Calculated properties

otherwise H-terminated Ge(001)-(2×1), reaction SiCl2(g) → SiCl2* (addition to dangling bonds; the Si atom bridges the two sites) at the two atoms of one dimer (bare Ge and bare Ge), 2.56 nm² cell / RPBE//r2SCAN+rVV10 (remark: not checked against measurements) / overall reaction energy, from the separated reactants to the product -1.27 eV
(101) face of alpha-cristobalite SiO2 carrying 4.9 hydroxyls per square nanometre as single silanols, C atom (in C6H18N3Zr; bonded to 3 H and N; one of 6 alike) of the adsorbed product of the step O-H* + Zr(NMe2)4 → O-Zr(NMe2)3* + HNMe2, coverage 0.61 per nm² / r2SCAN on r2SCAN+rVV10 geometries (remark: the product may have lower forms) / atoms-in-molecules (AIM) charge on C in the ground state 0.37 e / Bader charge of C with the core hole (hole charge included) -0.77 e / gain in QTAIM electron population of the adsorbate due to the core hole (exaggerates the charge transfer) 0.09 / spread of the C 1s initial-state shifts across like atoms (highest minus lowest) 0.34 eV
wurtzite-structure AlN containing 8.33 at.% lithium and 8.33 at.% tantalum relative to total cations, stress-free, one quasi-random Al40Li4Ta4N48 cell, single domain / DFT-LDA (remark: the same calculation in r2SCAN+rVV10 missed its lab check) / 33 component of the piezoelectric strain tensor d 18.0 pm/V / 31 component of the piezoelectric strain tensor d -6.0 pm/V / 15 component of the piezoelectric strain tensor d -2.9 pm/V / substrate-clamped piezoelectric response d33,f along c 11.66 pm/V
gaseous GaH2(AsH3), name: (arsine)dihydridogallium / ωB97X-D3(BJ) / zero-point energy E_ZP 1.006 eV / lowest normal-mode frequency (harmonic) 128 cm⁻¹ / harmonic wavenumber of the highest-frequency mode 2343 cm⁻¹
Ru(0001) slab with an ordered (2×2) overlayer of O adatoms in threefold hcp positions (¼ monolayer), C atom (in C6H14NSi; bonded to 3 H and C; one of 4 alike) of reacted SiH3(NiPr2) (split into C6H14NSi (on O and Ru) and 3 × H (on Ru)), coverage 0.99 per nm² / PBEsol ΔSCF on r2SCAN+rVV10 geometries (remark: its lab check passed, but had no case like this; other products may be lower; the hole is probably overscreened in this small cell) / carbon 1s electron binding energy below the Fermi level after calibration against a single experimental peak 284.47 eV
gas-phase reaction TiBr4 + NH3 → TiBr3(NH2) + HBr / r2SCAN-D4//PBE0-D3(BJ) (remark: not checked against measurements) / enthalpy change of the reaction at 298 K 68.1 kJ mol⁻¹
transformation of CH3C(O)OOH plus SiF2(OH)(SiH3) into CH3COOH plus SiF2(OH)(OSiH3) under aqueous conditions, undissociated molecules at 1 mol/L in pure water, no explicit solvent / r2SCAN-D4/SMD//B3LYP-D4 (remark: checked against only a few measurements) / Δ_rG(25 °C) -524.1 kJ mol⁻¹
gaseous AlMeF2, name: difluoro(methyl)aluminium / ωB97M-V without VV10//ωB97X-D3(BJ) / magnitude of the dipole moment 2.28 D
gas-phase dissociative electron attachment e⁻ + WO2Me2 → WO2Me⁻ + CH3 / CCSD(T)//ωB97X-D3(BJ) (remark: not checked against measurements; some of this molecule's thresholds have a large triples correction) / thermochemical threshold at 0 K 1.50 eV
Cl substituting for Si at the metastable form of the coincidence interface of C54 TiSi2(001) with N-terminated wurtzite AlN(000-1), one solute atom per 0.79 nm², matched at 4:9 surface cells, rotated by 0.1°, AlN strained by 2.5% and 1.9%, with a the shortest axis and c the longest / r2SCAN meta-GGA (remark: this method missed its lab check; an idealized interface, with no sites tried inside the AlN; the clean interface may be only metastable; the conductor would break within itself first) / change in Griffith work of interfacial separation per solute atom (Rice-Wang, negative if embrittling), solute on the TiSi2 fracture surface -1.80 eV / change in work of separation per unit area, solute on the TiSi2 fracture surface -0.37 J/m2
hexagonal Co (cobalt metal) (P6_3/mmc), freestanding 0.4 nm thick membrane with (0001) surface orientation, made, 2 atomic layers, 300 K, current along [11-20] / RPBE on rescaled PBEsol geometries (remark: not checked against measurements) / ballistic-limit G/W 6.40 G₀/nm / ballistic conductance per unit cross-sectional area 1.22 ×10¹⁵ S/m² / bulk-normalized ballistic conductance per area 1.15 / conductivity ratio σ/σ_bulk assuming equal, constant relaxation times 1.25 / percentage of ballistic conductance carried by majority-spin electrons 46 %
SiF adsorbed on Si-terminated TaSi2(10-12) / rev-vdW-DF2 / q_ads (Bader) -0.30 e / adsorption-induced work function shift Δφ for a surface area of 1.53 nm² per adsorbate 0.13 eV / maximum harmonic vibrational wavenumber of the adsorbate 820 cm⁻¹
clean InP(110) surface after uptake of 1.4 Cl atoms/nm², removal of one surface atom as InCl(g), 1.47 nm² cell / RPBE//r2SCAN+rVV10 (remark: not checked against measurements; an upper bound) / lowest-energy removal cost among the sites examined, any ligands taken off the surface 1.48 eV
one H2S molecule on free-standing monolayer h-BN with a triangular nine-atom hole (six B and three N) whose 9 rim atoms each carry one H / rev-vdW-DF2 on r2SCAN+rVV10 geometries (remark: r2SCAN+rVV10 missed its lab check on the few such cases measured) / adsorption energy at the physisorption minimum (negative for binding) -0.330 eV
amorphous Ga2O3, O atom (bonded to 3 Ga; 3.70 Å from the defect) at an O vacancy holding two H (charge +2; as one H on metal and a hydroxyl; the missing O was bonded to 3 Ga; nearest metals Ga at 1.8 Å, Ga at 1.9 Å, Ga at 2.4 Å, Ga at 3.1 Å and Ga at 3.5 Å) / r2SCAN meta-GGA (remark: not checked against measurements; a learned potential made the glass; without the cell's charged background, about 0.2 eV higher per unit of positive charge; with the core hole its sign may differ) / initial-state O 1s core-level shift (CLS) from the mean O binding energy in the defect-free film -0.26 eV / initial-state ΔBE(O 1s) vs. the same atom without the defect -0.04 eV
adsorbate-free (111) surface of CoSi2 with Si/Co/Si as its top three atomic layers, surface Si atom (bonded to 3 Co and Si, and to N of the adsorbate; 1.4 Å below the adsorbate-free surface's top heavy atom) beside adsorbed atomic N, coverage 0.91 per nm² / PBEsol ΔSCF on r2SCAN+rVV10 geometries (remark: its lab check passed, but had no case like this; a bond of the surface opens) / silicon 2p3/2 electron binding energy below the Fermi level after calibration against a single experimental peak 99.89 eV / Si 2p3/2 CLS relative to the substrate component 0.32 eV